Within r2SCAN, a Cd dopant on a Zr site in ZrHfO4 [P-1] (ordered alloy) is found to have an unpaired electron count at charge -1 of 1 and an unpaired electron count at charge -2 of 0.0.
Within r2SCAN, Ni on Al's site in InAl3As4 [P-43m] (an ordered alloy) is found to have an unpaired electron count at charge 0 of 3, an unpaired electron count at charge -1 of 2, an unpaired electron count at charge -2 of 1, a μ_Ni in the PAW sphere at defect charge state q = 0 of 1.33 Bohr magnetons, a μ_Ni in the PAW sphere at defect charge state q = -1 of 1.23 Bohr magnetons and a μ_Ni in the PAW sphere at defect charge state q = -2 of 0.77 Bohr magnetons.
Within r2SCAN, a Pt interstitial in cubic Dy2O3 [Ia-3] (remark: the spin is unsure; a lower state may be missing; 4f moments left out) is found to have an unpaired electron count at charge +4 of 0.0, an unpaired electron count at charge +3 of 1, an unpaired electron count at charge +2 of 0.0, an unpaired electron count at charge 0 of 0.0, an unpaired electron count at charge -2 of 0.0 and a μ_Pt in the PAW sphere at defect charge state q = +3 of 0.49 Bohr magnetons.
A Ta dopant on an In site in cubic Al3InP4 [P-43m] (ordered alloy) was studied in r2SCAN (remark: the spin is unsure), where its unpaired electron count at charge +2 equals 0.0, its unpaired electron count at charge +1 equals 1, its unpaired electron count at charge 0 equals 2, its μ_Ta in the PAW sphere at defect charge state q = +1 equals 0.63 Bohr magnetons and its μ_Ta in the PAW sphere at defect charge state q = 0 equals 1.17 Bohr magnetons.
A Pb dopant on a Ga site in luzonite AlGa3As4 (ordered alloy) was studied in r2SCAN, where its unpaired electron count at charge +1 equals 0.0, its unpaired electron count at charge 0 equals 1, its unpaired electron count at charge -1 equals 0.0 and its μ_Pb in the PAW sphere at defect charge state q = 0 equals 0.09 Bohr magnetons.
A Ce dopant on a Sc site in monoclinic Al7ScN8 [Cm] (ordered alloy) was studied in r2SCAN (remark: the spin is unsure), where its unpaired electron count at charge +1 equals 0.0, its unpaired electron count at charge 0 equals 1, its unpaired electron count at charge -1 equals 2, its μ_Ce in the PAW sphere at defect charge state q = 0 equals 0.83 Bohr magnetons and its μ_Ce in the PAW sphere at defect charge state q = -1 equals 1.20 Bohr magnetons.
Within r2SCAN+rVV10, a K dopant on an Al site in cubic AlIn3As4 [P-43m] (ordered alloy) (remark: the spin is unsure) is found to have an unpaired electron count at charge +1 of 1, an unpaired electron count at charge 0 of 2, an unpaired electron count at charge -1 of 1, an unpaired electron count at charge -2 of 0.0, a μ_K in the PAW sphere at defect charge state q = +1 of 0.02 Bohr magnetons and a μ_K in the PAW sphere at defect charge state q = 0 of 0.07 Bohr magnetons.
Within r2SCAN+rVV10, Nb on Al's site in AlSb [F-43m] (remark: the spin is unsure) is found to have an unpaired electron count at charge +1 of 1, an unpaired electron count at charge 0 of 2, an unpaired electron count at charge -1 of 3, an unpaired electron count at charge -2 of 2, a μ_Nb in the PAW sphere at defect charge state q = +1 of 0.82 Bohr magnetons and a μ_Nb in the PAW sphere at defect charge state q = 0 of 1.42 Bohr magnetons.
Within r2SCAN, a C dopant on a B site in monoclinic Al7BN8 [Cm] (ordered alloy) is found to have an unpaired electron count at charge -2 of 1 and a μ_C in the PAW sphere at defect charge state q = -2 of 0.43 Bohr magnetons.
Within r2SCAN+rVV10, an Au dopant on a Cd site in cubic CdMg3Te4 [P-43m] (ordered alloy) is found to have an unpaired electron count at charge 0 of 1 and an unpaired electron count at charge -1 of 0.0.
A Fe dopant on a Ga site in cubic Al3GaP4 [P-43m] (ordered alloy) was studied in r2SCAN, where its unpaired electron count at charge 0 equals 5, its unpaired electron count at charge -1 equals 4, its μ_Fe in the PAW sphere at defect charge state q = 0 equals 3.61 Bohr magnetons and its μ_Fe in the PAW sphere at defect charge state q = -1 equals 3.25 Bohr magnetons.
A vanadium dopant on a Ti site in rhombohedral TiBaO3 [R3m] was studied in r2SCAN, where its unpaired electron count at charge +1 equals 0.0, its unpaired electron count at charge 0 equals 1, its unpaired electron count at charge -1 equals 2, its unpaired electron count at charge -2 equals 3, its μ_V in the PAW sphere at defect charge state q = 0 equals 0.93 Bohr magnetons and its μ_V in the PAW sphere at defect charge state q = -1 equals 1.70 Bohr magnetons.
Within r2SCAN+rVV10, a Ba dopant on an Al site in tetragonal AlGaSb2 [P-4m2] (ordered alloy) is found to have an unpaired electron count at charge 0 of 1, an unpaired electron count at charge -1 of 0.0 and a μ_Ba in the PAW sphere at defect charge state q = 0 of 0.02 Bohr magnetons.
Within r2SCAN, a Ce dopant on a Si site in zinc-blende GeSi (remark: the spin is unsure) is found to have an unpaired electron count at charge 0 of 2 and a μ_Ce in the PAW sphere at defect charge state q = 0 of 1.05 Bohr magnetons.
Within r2SCAN+rVV10, a Ta interstitial in tetragonal Al2SbAs [P-4m2] (ordered alloy) (remark: the spin is unsure; a lower state may be missing) is found to have an unpaired electron count at charge +2 of 3, an unpaired electron count at charge +1 of 2, an unpaired electron count at charge 0 of 1, a μ_Ta in the PAW sphere at defect charge state q = +2 of 1.51 Bohr magnetons, a μ_Ta in the PAW sphere at defect charge state q = +1 of 0.97 Bohr magnetons and a μ_Ta in the PAW sphere at defect charge state q = 0 of 0.56 Bohr magnetons.
Within r2SCAN, a Pt interstitial in FeSi-type RuSi (remark: the spin is unsure; a lower state may be missing) is found to have an unpaired electron count at charge +1 of 1, an unpaired electron count at charge -1 of 1, an unpaired electron count at charge -2 of 0.0, a μ_Pt in the PAW sphere at defect charge state q = +1 of 0.03 Bohr magnetons and a μ_Pt in the PAW sphere at defect charge state q = -1 of 0.00 Bohr magnetons.
Within r2SCAN, Cu on Zn's site in Zn4SeS3 [P-43m] (an ordered alloy) (remark: the spin is unsure) is found to have an unpaired electron count at charge 0 of 1, an unpaired electron count at charge -1 of 0.0 and a μ_Cu in the PAW sphere at defect charge state q = 0 of 0.39 Bohr magnetons.
A N dopant on an O site in rutile SnO2 [P4_2/mnm] was studied in r2SCAN, where its unpaired electron count at charge +5 equals 0.0 and its unpaired electron count at charge +1 equals 0.0.
Within r2SCAN, an Y dopant on a Si site in orthorhombic Si2CN4 [Aea2] is found to have an unpaired electron count at charge +3 of 0.0, an unpaired electron count at charge 0 of 1 and an unpaired electron count at charge -1 of 0.0.
A Si dopant on a Zr site in tetragonal ZrO2 [P4_2/nmc] was studied in r2SCAN, where its unpaired electron count at charge -2 equals 0.0.
A Ba dopant on a Ga site in cubic AlGa3P4 [P-43m] (ordered alloy) was studied in r2SCAN, where its unpaired electron count at charge +1 equals 0.0, its unpaired electron count at charge 0 equals 1, its unpaired electron count at charge -1 equals 0.0 and its μ_Ba in the PAW sphere at defect charge state q = 0 equals 0.04 Bohr magnetons.
A Nb dopant on an Al site in monoclinic Al7InN8 [Cm] (atomically ordered alloy, substitution at the 4b Wyckoff site, 4 neighbouring N atoms, average site–N distance 1.90 Å) was studied in r2SCAN (remark: the spin is unsure), where its unpaired electron count at charge +2 equals 0.0, its unpaired electron count at charge +1 equals 1, its unpaired electron count at charge 0 equals 2, its μ_Nb in the PAW sphere at defect charge state q = +1 equals 0.71 Bohr magnetons and its μ_Nb in the PAW sphere at defect charge state q = 0 equals 1.33 Bohr magnetons.
Within r2SCAN, an Ag interstitial in rhombohedral TiZrPb2O6 [R3m] (remark: the spin is unsure; a lower state may be missing) is found to have an unpaired electron count at charge +3 of 0.0, an unpaired electron count at charge +2 of 1, an unpaired electron count at charge +1 of 0.0 and an unpaired electron count at charge -1 of 0.0.
A Se dopant on an O site in wurtzite BeO was studied in r2SCAN, where its unpaired electron count at charge -2 equals 0.0, its μ_Se in the PAW sphere at defect charge state q = +3 equals 0.46 Bohr magnetons and its μ_Se in the PAW sphere at defect charge state q = +1 equals 0.46 Bohr magnetons.
Within r2SCAN, a N dopant on an O site in Aurivillius-phase Ta2Bi2SrO9 [Cmc2_1] (8b site, CN = 1 (Ta), d_avg = 1.89 Å) (remark: the spin is unsure) is found to have an unpaired electron count at charge +5 of 0.0, an unpaired electron count at charge +3 of 2, an unpaired electron count at charge -1 of 0.0 and a μ_N in the PAW sphere at defect charge state q = +3 of 0.73 Bohr magnetons.
Within r2SCAN, a Bi dopant on an Al site in zinc-blende AlP is found to have an unpaired electron count at charge +2 of 0.0, an unpaired electron count at charge +1 of 1, an unpaired electron count at charge 0 of 0.0 and a μ_Bi in the PAW sphere at defect charge state q = +1 of 0.01 Bohr magnetons.
Fe on Y's site in YAG (Y3Al5O12) [Ia-3d] was studied in r2SCAN, where its unpaired electron count at charge +1 equals 4, its unpaired electron count at charge 0 equals 5, its unpaired electron count at charge -1 equals 4, its unpaired electron count at charge -2 equals 3, its μ_Fe in the PAW sphere at defect charge state q = +1 equals 3.67 Bohr magnetons and its μ_Fe in the PAW sphere at defect charge state q = 0 equals 4.12 Bohr magnetons.